Simulation summary

Compound  Space group  System  Method  Result
CdBe4Te5  C2  -  r²SCAN  electronic permittivity by r2SCAN 7.13
triclinic AlSbI4Br2  P-1  substitutional beryllium on the aluminum site  r2SCAN+rVV10, against HSE06's band edges  defect's acceptor level, above the valence-band top 1.15 eV; defect's deepest level, from the nearer band edge 1.15 eV